When a free-standing 1.19 nm thick (111) film of Au (Fm-3m) (5 atomic layers, with 6.8 H atoms/nm² adsorbed in an ordered layer on the top face, 300 K, current along [10-1]) is calculated with PBEsol on rescaled r2SCAN geometries (remark: not checked against measurements), the ballistic conductance per unit width is 10.1 G₀/nm, the ballistic Landauer conductance per cross-sectional area G/A is 0.666 ×10¹⁵ S/m², the per-area ballistic conductance ratio (G/A)/(G/A)_bulk is 0.725, the conductivity relative to bulk at the same constant relaxation time is 0.559 and the G_bal/G_bal,clean along the same crystal direction is 0.709. When a free-standing 0.23 nm thick (112) film of Al3 Hf1 (I4/mmm) (Al3Ti-type (D0₂₂), 1 atomic layer, at 300 K, current direction [11-1]) is calculated with PBEsol on rescaled r2SCAN geometries (remark: not checked against measurements; the relaxation wasn't fully converged; functionals differ widely on its moments), the ballistic conductance per unit width is 3.33 G₀/nm, the ballistic Landauer conductance per cross-sectional area G/A is 1.10 ×10¹⁵ S/m², the per-area ballistic conductance ratio (G/A)/(G/A)_bulk is 2.27 and the conductivity relative to bulk at the same constant relaxation time is 1.84. When a free-standing 2.93 nm thick (100) film of Hf1 N1 (Fm-3m) (conduction along [011] at 300 K, 13 atomic planes thick) is calculated with r2SCAN (remark: not checked against measurements), the ballistic conductance per unit width is 38.3 G₀/nm, the ballistic Landauer conductance per cross-sectional area G/A is 1.01 ×10¹⁵ S/m², the per-area ballistic conductance ratio (G/A)/(G/A)_bulk is 0.877 and the conductivity relative to bulk at the same constant relaxation time is 0.786. When a free-standing 1.19 nm thick (10-10) film of Re (P6_3/mmc) (thickness 10 atomic layers, two Re-terminated surfaces, each cut 0.80 Å above the underlying layer, T = 300 K, I ∥ [1-210]) is calculated with PBEsol on rescaled r2SCAN geometries (remark: not checked against measurements), the ballistic conductance per width G/W at -0.2 eV relative to the Fermi level is 18.9 G₀/nm, the ballistic conductance per width G/W at -0.1 eV relative to the Fermi level is 19.1 G₀/nm, the ballistic conductance per width G/W at +0.1 eV relative to the Fermi level is 17.0 G₀/nm and the ballistic conductance per width G/W at +0.2 eV relative to the Fermi level is 17.4 G₀/nm. We ran PBEsol + non-self-consistent spin-orbit coupling on rescaled r2SCAN geometries on a free-standing 0.73 nm thick (100) film of OsSi (Pm-3m) (5 atomic layers, both faces Si-terminated, 300 K, current along [010]) (remark: not checked against measurements; a lower magnetic state may have been missed; functionals differ widely on its moments) and found that its ballistic conductance per width G/W at -0.2 eV relative to the Fermi level is 8.64 G₀/nm, its ballistic conductance per width G/W at -0.1 eV relative to the Fermi level is 9.00 G₀/nm, its ballistic conductance per width G/W at +0.1 eV relative to the Fermi level is 7.37 G₀/nm and its ballistic conductance per width G/W at +0.2 eV relative to the Fermi level is 8.14 G₀/nm. We ran PBEsol on rescaled r2SCAN geometries on a free-standing 1.14 nm thick (001) film of P1 Ta1 (I4_1md) (8 atomic layers thick, inequivalent surfaces, Ta-terminated top covered by an ordered oxygen overlayer at 9 atoms nm⁻², T = 300 K, current ∥ the more conductive in-plane ⟨100⟩ axis) (remark: not checked against measurements) and found that its ballistic conductance per unit width is 4.93 G₀/nm, its ballistic Landauer conductance per cross-sectional area G/A is 0.337 ×10¹⁵ S/m², its per-area ballistic conductance ratio (G/A)/(G/A)_bulk is 6.61 and its conductivity relative to bulk at the same constant relaxation time is 6.19. When a free-standing 0.76 nm thick (111) film of Co1 Si1 (P2_13) (12 atomic layers, inequivalent faces, top face Co-terminated and cut 0.71 Å above the next Si layer, ordered Cl overlayer of 3 atoms/nm² on the top face, T = 300 K, transport along [10-1]) is calculated with r2SCAN (remark: not checked against measurements; magnetic here, unlike the bulk, perhaps spuriously; functionals differ widely on its moments), the ballistic conductance per width G/W at -0.2 eV relative to the Fermi level is 1.54 G₀/nm, the ballistic conductance per width G/W at -0.1 eV relative to the Fermi level is 1.41 G₀/nm, the ballistic conductance per width G/W at +0.1 eV relative to the Fermi level is 1.71 G₀/nm and the ballistic conductance per width G/W at +0.2 eV relative to the Fermi level is 2.49 G₀/nm. We ran r2SCAN on a free-standing 1.26 nm thick (100) film of Al1 Cu3 (Pmmn) ([001] transport at 300 K, 6 atomic layers, axes labelled so that a is shorter than b) (remark: not checked against measurements) and found that its ballistic conductance per unit width is 14.4 G₀/nm, its ballistic Landauer conductance per cross-sectional area G/A is 0.889 ×10¹⁵ S/m², its per-area ballistic conductance ratio (G/A)/(G/A)_bulk is 0.942 and its conductivity relative to bulk at the same constant relaxation time is 0.837.